Simulation summary

compound & space group & case & theory & remark & result \\
\hline
the gas-phase ligand exchange Ta(N(CH3)2)5 + SiH2Cl2 → TaH(N(CH3)2)4 + SiHCl2N(CH3)2 & - & - & r2SCAN-D4//ωB97X-D3(BJ) & not checked against measurements & ΔH$_{TS}$ (298 K, singlet, step 2 of 2, vs. separated reactants) 12.5 kJ mol⁻¹ \\
thermal ALD of CoAl on Al/Co-terminated CoAl(110) from CoCl2, then Al(CH3CH(CH2)CH3)3 & - & doses: 10 Pa for 2 s then 100 Pa for 10 s, with 5 s purges & a mean-field microkinetic model on RPBE//rev-vdW-DF2 (worse than guessing on published processes) & this model missed its lab check; growth may be false or begin too cold, as the functionals may put it too far downhill; growth from the precursor alone may be false; no growth of CoAl & net Al GPC at 100 °C 0.00 atoms/nm²; net Co GPC at 100 °C 0.00 atoms/nm²; net Al GPC at 200 °C 0.00 atoms/nm²; net Co GPC at 200 °C 0.00 atoms/nm²; net Al GPC at 300 °C 0.00 atoms/nm²; net Co GPC at 300 °C 0.00 atoms/nm² \\
NH$_{2}$/H-terminated GaN(10$\bar{1}$0) (one NH$_{2}$ per surface Ga, one H per surface N) & - & reaction N-H* + AlMe3 → N-AlMe2* + CH4 (first ligand exchange), simulation box cross-sectional area: 0.99 nm2 & RPBE//r2SCAN+rVV10 & not checked against measurements & pre-reaction adsorption energy (negative = energetically favorable) -0.25 eV; energy of the separated products relative to the separated reactants -1.33 eV; energy of reaction ΔE$_{r}$ at the most favourable site studied (reactants and products both separated) -1.36 eV; reaction energy ΔE$_{r}$ before product desorption, referenced to the separated reactants -1.14 eV; ΔE$_{des}$ (gaseous product) -0.19 eV \\
the reaction HfH(cyclo[CCHCHCHCH])(NH)Cl* → HfH(cyclo[CCHCHCHCH])Cl* + NH* on Hf/N-terminated HfN(100) & - & - & r2SCAN+rVV10//rev-vdW-DF2 & this method puts whole depositions too far uphill & reaction energy with each species adsorbed separately 1.31 eV \\
4H-SiC & P63mc & F on C's site next to Ga on Si's site, 4H polytype, charge +1, spin 1/2, on the hexagonal site of Si and the quasi-cubic site of C, about C1 symmetry, nucleus: C with 4 Si at 1.85 to 1.89 Å, 1.85 Å from the atom with the most spin & r2SCAN on HSE06 geometries & this charge is never the stable one; in a test radical the isotropic part was over 25% off the all-electron value & ¹³C isotropic hyperfine parameter a$_{iso}$ 8.66 MHz; dipolar ¹³C hyperfine coupling constant T (A∥ = a$_{iso}$ + 2T) 3.63 MHz \\
Si-I & - & Co$_{i}$ defect, charge 0, spin 1/2, about D3d symmetry, nucleus: Si with 1 Co at 2.33 Å and 4 Si at 2.33 to 2.43 Å, 2.33 Å from the atom with the most spin, mean of 6 alike & HSE06 & not HSE06's ground state & spin density integrated over the atom's Voronoi cell -0.023 electrons; PAW-sphere s spin population of the atom -0.002 electrons; PAW-sphere p spin population of the atom -0.005 electrons; d-projected spin magnetization within the atom's PAW sphere -0.002 electrons \\
alpha-quartz GeO$_{2}$ & P3$_{1}$21 & diffusion of the S$_{O}$-V$_{O}$ complex, path: the lowest for long-range travel along one line, charge +2 & DD-r2SCAN & a rival form or path lies close; depends on the cell's size; not checked against measurements & volume of migration, defined as +∂E$_{m}$/∂p -8.8 Å3; slope of migration energy vs. tensile biaxial strain in the (001) plane -33 meV/%; (∂E$_{m}$/∂ε)_min over orientations, uniaxial stress along [100], tension positive -124 meV/%; largest (most positive) strain coefficient of the migration energy among orientations, under uniaxial tension along [100] 70 meV/% \\
amorphous In-Ga-Zn oxide (In:Ga:Zn = 3:1:1) & - & O atom (bonded to 2 In and 1 Zn; 3.98 Å from the defect) at an O vacancy with one H 2.2 Å away (charge -1; as H on metal; the missing O was bonded to 2 In and 1 Zn; the metals nearest to the vacant site are In at 1.6 Å, Zn at 1.7 Å, In at 2.4 Å, Ga at 3.3 Å and In at 3.5 Å) & LAK on r2SCAN geometries & such values missed their lab check; a learned potential made the glass; it may ionize in a larger cell; metals trap two of the electrons, and in HSE06 such forms are almost never as stable as charge +1 & nuclear quadrupole coupling constant C_Q of ¹⁷O 3.40 MHz \\
fluorinated monoclinic ZrO2(-111), with 18.0 F per nm² & - & ligand transfer F* + HBr → Br* + HF, which hands Br to a top Zr atom (originally bonded to 5 F and 3 O), 1.33 nm² cell & HSE06-D3(BJ)//r2SCAN+rVV10 & not checked against measurements; the ligand ends on another atom; the starting site has a lower form; the surface is metastable, as it has a lower form & reaction energy from the most strongly bound state found to the separated products 0.73 eV \\
Al2SbAs & P-4m2 & interstitial B, an ordered alloy & r2SCAN+rVV10 with HSE06 band edges & a lower state may be missing & ZPL (e⁻ capture at q = +1) 0.89 eV \\
Ag_i in amorphous Si$_{4}$O$_{5}$N$_{2}$ & - & charge state 0, averaged over the lowest-energy site in each cell & PBEsol on r2SCAN geometries & not checked against measurements; a learned potential made the glass; charge or spin leaves the guest in some cells & heat of solution relative to bulk Ag 2.03 eV; solution energy relative to a free silver atom -1.06 eV \\
baddeleyite-type HfO$_{2}$ & - & F$_{O}$-Zr$_{Hf}$ pair, charge 0, spin 1/2, on the O site with 3 Hf at a mean 2.08 Å, about C1 symmetry, nucleus: Hf with 7 O at 2.05 to 2.25 Å, 3.36 Å from the atom with the most spin & PBEsol on HSE06 geometries & hardly checked against measurements for such a metal; the isotropic part lacks core polarization & isotropic hyperfine coupling constant of ¹⁷⁷Hf 18.9 MHz; dipolar ¹⁷⁷Hf hyperfine coupling constant T (A∥ = a$_{iso}$ + 2T) -0.69 MHz \\
amorphous indium zinc oxide with an atomic In:Zn ratio of 1:2 & - & O atom (neighbours In at 2.14 Å (which has 5 O), In at 2.14 Å (6 O), In at 2.16 Å (6 O); 2.52 Å from the defect) at interstitial H (charge -1; as H on metal; nearest metals Zn at 1.6 Å, In at 2.2 Å, Zn at 2.4 Å, In at 3.1 Å and Zn at 3.1 Å) & r2SCAN & such values missed their lab check; a learned potential made the glass; usually not the lowest form at this charge; the sign means little, as η is near 1 & nuclear quadrupole coupling constant C_Q of ¹⁷O -6.01 MHz; η (EFG) 0.99 \\
H-capped GaP(001)-2×2 & - & reaction Ga(C2H5)3(g) + H* → Ga(C2H5)2* + C2H6(g) (exchange with a surface group; the molecule's C atom bonds to the surface group's H atom, and the rest of the molecule stays on the surface) at a surface P atom, one hydrogen atom per dimer, 1.18 nm² surface cell & RPBE//r2SCAN+rVV10 & not checked against measurements & ΔE$_{ads}$ before reaction (negative if bound) 0.28 eV; overall reaction energy, from separated reactants to separated products -0.96 eV; energy of the adsorbed products relative to the separated reactants, before desorption -0.29 eV \\
the reaction CHCHCCHCHC* → CHCHCCHCH* + C* on Rh(100) & - & - & rev-vdW-DF2 & not checked against measurements & reaction energy with each species adsorbed separately -0.66 eV \\
WCl5 adsorbed on bare Pt(111) & - & coverage 0.94 per nm², intact & r2SCAN+rVV10 & the program warned about an electronic state & shortest bond from adsorbate W to surface Pt 2.52 Å; shortest bond from adsorbate Cl to surface Pt 2.39 Å; largest change in W–Cl bond distance upon adsorption 0.297 Å \\
Cl diffusion along the coincidence interface of Cu(001) with TiN(001) & - & domain-matched at 13:9 surface unit cells, 33.7° twist, TiN carrying strains of 1.5% and 1.5% & RPBE & the same calculation in r2SCAN missed its lab check; an idealized interface & Cl–V pair migration energy along [110] (Cu sites) 0.64 eV; Cl–V pair migration energy along [$\bar{1}$10] (Cu sites) 0.64 eV \\
amorphous In-Ga oxide (In:Ga = 2:1) & - & O atom (neighbours Ga at 1.82 Å (which has 4 O), In at 2.17 Å (6 O), Ga at 2.23 Å (6 O), In at 2.28 Å (6 O)), defect-free, quenched sample 5, rearranged to a lower form, 1 eV broadening, energy scale calibrated to ZnO's measured peak & r2SCAN with half a core hole & such values missed their lab check; a learned potential made the glass & oxygen K-edge photoabsorption onset (defined by σ reaching 0.25 Mb) 532.42 eV; absorption-weighted mean photon energy ⟨E⟩ at the O K edge from 528 to 548 eV 538.62 eV; energy of the 1st of 2 peaks in the oxygen K-edge X-ray absorption spectrum 535.1 eV; energy position of oxygen K-edge XANES peak 2 of 2 540.0 eV \\
zinc blende ZnS & - & Si$_{i}$ defect, at the energy minimum of the migration path & PBEsol & a rival form or path lies close; not checked against measurements & P$_{min}$ (q = 0), lowest principal value of the elastic dipole tensor P$_{ij}$ (P > 0 for expansion) 11.0 eV; second-largest principal component of the elastic dipole tensor for charge state 0 (positive if the defect expands the lattice) 13.1 eV; P$_{1}$ in the 0 charge state (elastic dipole principal values ordered P$_{1}$ ≥ P$_{2}$ ≥ P$_{3}$, positive for dilatation of the crystal) 14.6 eV \\
diamond(100)(2×1) + 15.8 Cl/nm², adsorbed on the bare symmetric-dimer surface & - & periodic surface cell, 1.01 nm² in area & r2SCAN+rVV10 & a rebuilt layer, which a real surface needn't reach; r2SCAN+rVV10's magnetism here may be an artefact & no. of broken back bonds (whole cell) 32 \\
(101) surface of α-cristobalite SiO$_{2}$ with 4.9 Q³ silanols/nm² & - & band of the bend of OH bonded to Si (mixed with the Si-O stretch of OH bonded to Si; motion of the slab's own bonds; the higher in wavenumber of 2 such; 2 modes per cell) at the reacting site after the step O-SiMe3* + AlCl3 → O-AlCl2* + SiMe3Cl (earlier: SiMe3(NMe2) binds at O-H and loses NMe2 as HNMe2), computational cell 1.6 nm² in area & r2SCAN+rVV10 & such values missed their lab check in r2SCAN+rVV10; the product may have lower forms & ν̃_harm of the band's lowest-wavenumber component 964 1/cm; position of the band's highest-lying mode in the harmonic approximation 986 1/cm \\
dissociation of adsorbed CH$_{3}$OH into adsorbed CH$_{3}$O and H on CH$_{2}$CHCH$_{2}$-precovered Ir(111) (2.9 CH$_{2}$CHCH$_{2}$ per nm²) & - & slab area 1.03 × 10⁻¹⁴ cm² per cell & rev-vdW-DF2 & not checked against measurements & reaction energy with each species adsorbed separately -0.10 eV \\
gaseous Ru(PhEt)(chd) & - & name: (1,3-cyclohexadiene)(ethylbenzene)ruthenium & binary-encounter-Bethe (BEB) theory on G0W0 levels//ωB97X-D3(BJ) & not checked against measurements & σ$_{ion}$ (total, electron impact, 8 eV) 0.625 Å²; σ$_{ion}$ (total, electron impact, 10 eV) 2.58 Å²; σ$_{ion}$ (total, electron impact, 12 eV) 5.09 Å²; σ$_{ion}$ (total, electron impact, 15 eV) 10.4 Å²; σ$_{ion}$ (total, electron impact, 20 eV) 20.0 Å²; σ$_{ion}$ (total, electron impact, 30 eV) 33.3 Å² \\
rocksalt BaO with 2 Ba replaced by Mg in a supercell of 16 formula units & - & single SQS realization, stress-free, space group Cm, pseudocubic a ≤ b ≤ c, single-domain, 0 K, fixed-strain (clamped) response & PBEsol & not checked against measurements; the cell is polar, so this may be a frozen ferroelectric's response & differential permittivity along b averaged over fields from −1 to +1 MV/cm 33.7; polarization change ΔP along b under a field of 1 MV/cm applied in the stiffer sense 2.82 μC/cm2; energy-storage density W at E = 1 MV/cm (E ∥ b, stiffer polarity) 1.39 J/cm³; induced polarization ΔP at E = 1 MV/cm in the more polarizable sense of b 2.97 μC/cm2; stored energy density ∫E dP from 0 to 1 MV/cm along b, on the softer side of the P–E curve 1.49 J/cm³ \\
amorphous indium gallium oxide with an atomic In:Ga ratio of 1:5 & - & mean spectrum of 8 random O atoms, pristine, quenched model 4, 1 eV broadening, energies calibrated against the measured ZnO peak & r2SCAN with a full core hole & such values missed their lab check; a learned potential made the glass & oxygen K-edge photoabsorption onset (defined by σ reaching 0.25 Mb) 532.61 eV; absorption-weighted mean photon energy ⟨E⟩ at the O K edge from 528 to 548 eV 538.96 eV; energy of the 1st of 2 peaks in the oxygen K-edge X-ray absorption spectrum 534.4 eV; energy position of oxygen K-edge XANES peak 2 of 2 539.8 eV \\
supported Nb_3 cluster on bare RuO$_{2}$(110) & - & most stable structure found, including reactions with the surface & PBEsol & the same calculation in r2SCAN+rVV10 missed its lab check; it reacts with the surface, and a lower structure may well be missing; the program warned about an electronic state; the slab's magnetism may be an artefact & per-atom atomisation energy of the adsorbed cluster into gas-phase atoms, leaving the clean slab 10.04 eV \\
a single W adatom on Ru(0001) with Ag in a quarter of its top layer & - & - & RPBE & not checked against measurements; the added element's arrangement is assumed & ΔE$_{hop}$, easy direction 2.257 eV; exchange-mechanism migration barrier of the adatom at the surface 1.943 eV \\
hydroxyl-covered wurtzite-type ZnO(0001) bearing 5.6 bridge-bonded OH groups per square nanometer & - & Sn atom (in C5H15N2Sn; bonded to 2 N and C, and to 2 O of the surface) of the adsorbed product of the step O-H* + SnMe(NMe2)3 → O-SnMe(NMe2)2* + HNMe2, adsorbed at a surface density of 0.92 × 10¹⁴ per cm² & r2SCAN ΔSCF on r2SCAN+rVV10 geometries & not checked against measurements; the slab has an unscreened polarization field; the product may have lower forms & core-level Sn 3d5/2 binding-energy shift (relative to Sn bonded to 3 N and C in gaseous SnMe(NMe2)3) -2.32 eV; initial-state part of the Sn 3d5/2 shift (relative to Sn bonded to 3 N and C in gaseous SnMe(NMe2)3) -1.26 eV; final-state (screening) part of the Sn 3d5/2 shift (relative to Sn bonded to 3 N and C in gaseous SnMe(NMe2)3) -1.06 eV \\
In-Ga-Zn oxide (amorphous, 2:1:3 metal atomic ratio) & - & O atom (bonded to 2 In and 2 Zn; 2.47 Å from the defect) at interstitial H (charge -1; as H on metal; nearest metals Ga at 1.6 Å, Zn at 1.9 Å, Zn at 3.1 Å, In at 3.2 Å and In at 3.3 Å) & r2SCAN & not checked against measurements; a learned potential made the glass; usually not the lowest form at this charge; includes a lasting rearrangement of the glass; without the cell's charged background, about 0.2 eV higher per unit of positive charge; with the core hole its sign may differ & O 1s XPS binding energy shift (initial-state approximation) referenced to the mean of all O sites in the defect-free film 0.18 eV; initial-state O 1s core-level binding energy shift relative to the same atom in the defect-free structure -0.19 eV \\
the reaction CH3NC(CH3)NCH2* → CH3NC(CH3)N* + CH2* on Sc/Si-terminated ScSi(010) (axes c < a < b) & - & - & rev-vdW-DF2 & not checked against measurements & reaction energy with each species adsorbed separately -0.04 eV \\
reaction Mo((CH$_{3}$)$_{3}$CN)2(N(CH$_{3}$)$_{2}$)2* → Mo((CH$_{3}$)$_{3}$CN)(N(CH$_{3}$)$_{2}$)2* + (CH$_{3}$)$_{3}$CN* on Mo(321) precovered with 5.4 CH$_{3}$ per nm² & - & slab area 1.67 × 10⁻¹⁴ cm² per cell & harmonic transition-state theory on rev-vdW-DF2 & this method missed its lab check on clean surfaces' barriers; the barrier may be far too high, as the path may not begin at the reactant's lowest pose; the layer rearranges into a higher form than its reference, and a lower one may exist; the search may have missed a lower arrangement of the layer; no saddle was found on the path; may be too fast, as any rise to the separated fragments isn't counted & log10 of the reactive sticking probability at 300 °C, assuming no blocking by the layer -4.0 \\
amorphous In-Ga-Zn oxide (In:Ga:Zn = 2:1:1) & - & O atom (of those within 4 Å) whose 1s level changes most at interstitial H (charge -1) & HSE06 ΔSCF on r2SCAN geometries & not checked against measurements; a learned potential made the glass; without the cell's charged background, about 0.2 eV higher per unit of positive charge; some sites aren't minima in HSE06; some sites include a lasting rearrangement of the glass; most sites probably have a lower form & mean O 1s core-level binding-energy shift over 32 sites (relative to the O mean in the defect-free film) -0.41 eV; O 1s core-level binding energy shift relative to the O average in the defect-free film (minimum over 32 sites) -1.01 eV; XPS binding-energy shift of O 1s from the oxygen average in the defect-free film (highest value among 32 sites) 0.54 eV; O 1s core-level binding energy shift relative to the O average in the defect-free film, averaged over the 6 sites bonded to 2 In and 1 Zn -0.76 eV \\